Cd(C₂H₆OS)₂(SCN)₂ [No. 2]
functional: r2SCAN+rVV10
electron effective mass at 18° from the a axis: 1.6 m₀
electron effective mass at 13° from the b axis: 8.2 m₀
electron effective mass me* at 5° from the (001) normal: 8.5 m₀

FrHgLuS₃ [No. 63]
functional: r2SCAN+rVV10
electron m* (∥ c): 0.26 m₀
electron m* (∥ a): 0.34 m₀
electron mass parallel to the b-axis: 0.49 m₀

CoKMoS₃ [No. 11]
functional: r2SCAN meta-GGA
electron mass parallel to the b-axis: 1.2 m₀
effective electron mass m*e (∥ [101]): 11 m₀

BaO₃Sn [No. 14]
functional: r2SCAN meta-GGA
electron effective mass me* at 2° from the (001) normal: 0.36 m₀
electron mass parallel to the b-axis: 0.39 m₀
electron effective mass at 2° from the a axis: 0.51 m₀
experiment: BaO3Sn (phase not stated): electron mass = 0.19 m_e (film, La-doped, extrapolated to conduction band minimum, IR spectroscopy and ellipsometry)

Br₈Hg₂KSe [No. 2]
functional: r2SCAN+rVV10
electron mass 8° off the [110] direction: 1.6 m₀
electron mass 13° off the [1−10] direction: 5.0 m₀
electron effective mass me* at 3° from the (001) normal: 20 m₀

Cs₃KO₅Sb₂ [No. 8]
functional: r2SCAN+rVV10
electron mass parallel to the b-axis: 1.2 m₀
effective electron mass at 6° to the c direction: 1.6 m₀
electron mass in a direction 6° away from the perpendicular to the b–c plane: 2.9 m₀

Na₃S₆UY₂ [No. 12]
functional: r2SCAN meta-GGA
electron mass parallel to the b-axis: 0.49 m₀
electron m* (∥ a): 0.50 m₀
electron effective mass perpendicular to the ab plane: 0.73 m₀

RbHgAlF6 [P312]
functional: r2SCAN meta-GGA
ab-plane effective electron mass: 0.77 m₀
electron m* (∥ c): 1.3 m₀

BaMnO₆Pu [No. 163]
functional: r2SCAN meta-GGA
ab-plane effective electron mass: 15 m₀
electron m* (∥ c): 42 m₀

C₄H₈AgNO₄S₂ [No. 14]
functional: r2SCAN+rVV10
electron mass in a direction 23° away from the perpendicular to the b–c plane: 16 m₀
electron mass parallel to the b-axis: 23 m₀

CH₃O₃PPb [No. 148]
functional: r2SCAN+rVV10
ab-plane effective electron mass: 1.4 m₀
electron m* (∥ c): 1.9 m₀

C₉H₇IN₂O [No. 2]
functional: r2SCAN+rVV10
electron m* (∥ a): 1.9 m₀

CrMn₂O₄ [No. 15]
functional: r2SCAN+U
electron mass parallel to the b-axis: 1.1 m₀
electron effective mass at 2° from the a axis: 1.2 m₀
electron effective mass me* at 2° from the (001) normal: 5.1 m₀

Na3NpS4 [P2/c]
functional: r2SCAN meta-GGA
electron m* (∥ c): 3.1 m₀
electron mass parallel to the b-axis: 20 m₀

C₉H₁₂N₆OS [No. 2]
functional: r2SCAN+rVV10
electron effective mass at 15° from the a axis: 1.3 m₀
electron effective mass at 13° from the b axis: 4.6 m₀
electron effective mass me* at 6° from the (001) normal: 11 m₀

ZnGa2Se2S2 [C2]
functional: r2SCAN meta-GGA
electron mass 4° off the [10−1] direction: 0.20 m₀
electron mass 22° off the [101] direction: 0.21 m₀
electron mass parallel to the b-axis: 0.25 m₀

AlS₇TiY₃ [No. 173]
functional: r2SCAN meta-GGA
electron m* (∥ c): 0.34 m₀

CuIMnO₆ [No. 102]
functional: r2SCAN meta-GGA
ab-plane effective electron mass: 2.4 m₀
electron m* (∥ c): 47 m₀

FHLa₂Te₂ [No. 187]
functional: r2SCAN meta-GGA
ab-plane effective electron mass: 0.38 m₀
electron m* (∥ c): 0.52 m₀

S₃ScTb [No. 62]
functional: r2SCAN meta-GGA
electron m* (∥ c): 0.92 m₀
electron mass parallel to the b-axis: 1.3 m₀
electron m* (∥ a): 2.4 m₀

HN₃Pa₂ [No. 12]
functional: r2SCAN meta-GGA
electron mass parallel to the b-axis: 2.5 m₀
effective electron mass at 15° to the c direction: 7.1 m₀
electron mass in a direction 15° away from the perpendicular to the b–c plane: 15 m₀

CaHgGa2Cl8 [R-3]
functional: r2SCAN+rVV10
ab-plane effective electron mass: 2.1 m₀
electron m* (∥ c): 13 m₀

RuI3Br [P21/m]
functional: r2SCAN+rVV10
electron mass parallel to the b-axis: 0.81 m₀
electron mass 8° off the [101] direction: 0.95 m₀
electron mass 5° off the [10−1] direction: 2.1 m₀

Cl₄RuY₄ [No. 15]
functional: r2SCAN+rVV10
electron effective mass me* at 13° from the (001) normal: 2.0 m₀
electron effective mass at 13° from the a axis: 3.8 m₀
electron mass parallel to the b-axis: 4.3 m₀

GeScSe₃Tl [No. 11]
functional: r2SCAN+rVV10
electron mass parallel to the b-axis: 0.30 m₀
electron effective mass me* at 2° from the (001) normal: 1.6 m₀
electron effective mass at 2° from the a axis: 1.9 m₀

F₅Ge₂O [No. 12]
functional: r2SCAN meta-GGA
electron mass parallel to the b-axis: 0.47 m₀
electron effective mass at 11° from the a axis: 0.57 m₀
electron effective mass me* at 11° from the (001) normal: 0.79 m₀

AuF₆HK₂ [No. 2]
functional: r2SCAN meta-GGA
electron mass 16° off the [101] direction: 35 m₀

Br₁₂MoS₂ [No. 12]
functional: r2SCAN+U+rVV10
electron m* (∥ a): 20 m₀
electron mass parallel to the b-axis: 25 m₀

O₃RuSr [No. 63]
functional: r2SCAN meta-GGA
electron m* (∥ c): 0.57 m₀
electron m* (∥ a): 2.0 m₀
electron mass parallel to the b-axis: 21 m₀

HfLaNO₂ [No. 24]
functional: r2SCAN meta-GGA
electron mass parallel to the b-axis: 0.40 m₀
electron m* (∥ a): 0.76 m₀
electron m* (∥ c): 2.4 m₀

AgCl₈Co₂Rb₃ [No. 164]
functional: r2SCAN+U+rVV10
ab-plane effective electron mass: 8.2 m₀
electron m* (∥ c): 13 m₀

O₃SrTc [No. 74]
functional: r2SCAN meta-GGA
electron mass parallel to the b-axis: 0.33 m₀
electron m* (∥ c): 0.78 m₀
electron m* (∥ a): 0.80 m₀